{"formula": "the reaction HCl* + O* → OH* + Cl* on Si-terminated CoSi2(111)", "xc": "harmonic transition-state theory on r²SCAN+rVV10//rev-vdW-DF2", "remark": "the same calculation in rev-vdW-DF2 missed its lab check on barriers", "log10 of the site-normalized forward rate constant in s⁻¹ at unit coverages, 200 °C": 12.7, "log10 of the site-normalized forward rate constant in s⁻¹ at unit coverages, 300 °C": 12.7, "log10 of the site-normalized forward rate constant in s⁻¹ at unit coverages, 400 °C": 12.8, "log10 of the reverse reaction rate per site in s⁻¹ at unit coverages and 300 °C": 0.2}
{"formula": "the reaction AlH(N(CH3)2)* → Al(N(CH3)2)* + H* on Al-terminated Al3Ta(110)", "xc": "harmonic transition-state theory on optB88-vdW//rev-vdW-DF2", "remark": "the same calculation in rev-vdW-DF2 missed its lab check on barriers", "200 °C forward rate constant, log10(k/s⁻¹)": 4.4, "300 °C forward rate constant, log10(k/s⁻¹)": 5.9, "400 °C forward rate constant, log10(k/s⁻¹)": 7.0}
{"formula": "the reaction SiI(CH3)2* → Si(CH3)2* + I* on Cu(111)", "xc": "harmonic transition-state theory on rev-vdW-DF2", "remark": "this method missed its lab check on barriers; an adsorbate has partly split", "200 °C forward rate constant, log10(k/s⁻¹)": 12.7, "300 °C forward rate constant, log10(k/s⁻¹)": 12.7, "400 °C forward rate constant, log10(k/s⁻¹)": 12.7}
{"formula": "the reaction Ru(tmm)(CO)3* + O* → Ru(CO)3* + CH2C(CH2)CH2O* on Ru(0001)", "case": "tmm: trimethylenemethane", "xc": "harmonic transition-state theory on r²SCAN+rVV10//rev-vdW-DF2", "remark": "the same calculation in rev-vdW-DF2 missed its lab check on barriers; DFT didn't follow the whole path", "log10 of the site-normalized forward rate constant in s⁻¹ at unit coverages, 200 °C": -7.6, "log10 of the site-normalized forward rate constant in s⁻¹ at unit coverages, 300 °C": -4.0, "log10 of the site-normalized forward rate constant in s⁻¹ at unit coverages, 400 °C": -1.4, "log10 of the reverse reaction rate per site in s⁻¹ at unit coverages and 300 °C": -2.7}